Simulation summary

[RPBE against the same mixture relaxed again] Al5C3N [No. 186], compare: mixture: ΔE_RPBE vs. competing-phase mixture = 48 meV per atom
[RPBE against the same mixture relaxed again] ZrMoN [P4/nmm], compare: mixture: ΔE_RPBE vs. competing-phase mixture = 22 meV per atom
[RPBE against the same mixture relaxed again] V2TaC [No. 63], compare: mixture: ΔE_RPBE vs. competing-phase mixture = 79 meV per atom
[RPBE against the same mixture relaxed again] AlSc15Mg8O32 [No. 166], compare: mixture: ΔE_RPBE vs. competing-phase mixture = 23 meV per atom
[RPBE against the same mixture relaxed again] Y4Si3 [No. 220], compare: mixture: ΔE_RPBE vs. competing-phase mixture = 22 meV per atom
[RPBE against the same mixture relaxed again] CaRhSb [Pnma], compare: mixture: ΔE_RPBE vs. competing-phase mixture = 5 meV per atom
[RPBE against the same mixture relaxed again] Pd3Rh3Zr2 [No. 47], compare: mixture: ΔE_RPBE vs. competing-phase mixture = 40 meV per atom
[RPBE against the same mixture relaxed again] Hg2Mg3Se5 [No. 119], compare: mixture: ΔE_RPBE vs. competing-phase mixture = -3 meV per atom
[RPBE against the same mixture relaxed again] C49 hafnium disilicide, compare: mixture: ΔE_RPBE vs. competing-phase mixture = -4 meV per atom
[RPBE against the same mixture relaxed again] Zr3GeN [No. 63], compare: mixture: ΔE_RPBE vs. competing-phase mixture = -44 meV per atom
[RPBE against the same mixture relaxed again] InAg6Sr2 [No. 164], compare: mixture: ΔE_RPBE vs. competing-phase mixture = 28 meV per atom
[RPBE against the same mixture relaxed again] cobalt digermanide [No. 64], compare: mixture: ΔE_RPBE vs. competing-phase mixture = 9 meV per atom
[RPBE against the same mixture relaxed again] AlGd3O6 [No. 36], compare: mixture: ΔE_RPBE vs. competing-phase mixture = -7 meV per atom
[RPBE against the same mixture relaxed again] TiHfC2 [No. 166], compare: mixture: ΔE_RPBE vs. competing-phase mixture = 45 meV per atom
[RPBE against the same mixture relaxed again] Heusler InZrAu2, compare: mixture: ΔE_RPBE vs. competing-phase mixture = 23 meV per atom
[RPBE against the same mixture relaxed again] IrHf3 [No. 121], compare: mixture: ΔE_RPBE vs. competing-phase mixture = 22 meV per atom
[RPBE against the same mixture relaxed again] Zr5Sc3N8 [No. 166], compare: mixture: ΔE_RPBE vs. competing-phase mixture = 4 meV per atom
[RPBE against the same mixture relaxed again] WSi [No. 129], compare: mixture: ΔE_RPBE vs. competing-phase mixture = -1 meV per atom
[RPBE against the same mixture relaxed again] YZrBi [I4/mmm], compare: mixture: ΔE_RPBE vs. competing-phase mixture = 48 meV per atom
[RPBE against the same mixture relaxed again] ZnSc2N [No. 63], compare: mixture: ΔE_RPBE vs. competing-phase mixture = 34 meV per atom
[RPBE against the same mixture relaxed again] C15 Ru2La [No. 227], compare: mixture: ΔE_RPBE vs. competing-phase mixture = 45 meV per atom
[RPBE against the same mixture relaxed again] Rh2SnAs [P21/c], compare: mixture: ΔE_RPBE vs. competing-phase mixture = -60 meV per atom
[RPBE against the same mixture relaxed again] V4SiC2 [No. 63], compare: mixture: ΔE_RPBE vs. competing-phase mixture = 51 meV per atom
[RPBE against the same mixture relaxed again] Ba3Ge5 [No. 63], compare: mixture: ΔE_RPBE vs. competing-phase mixture = 11 meV per atom
[RPBE against the same mixture relaxed again] PdZrSb [No. 62], compare: mixture: ΔE_RPBE vs. competing-phase mixture = 18 meV per atom
[RPBE against the same mixture relaxed again] AuSi [No. 63], compare: mixture: ΔE_RPBE vs. competing-phase mixture = -60 meV per atom
[RPBE against the same mixture relaxed again] TaZrN [No. 129], compare: mixture: ΔE_RPBE vs. competing-phase mixture = 25 meV per atom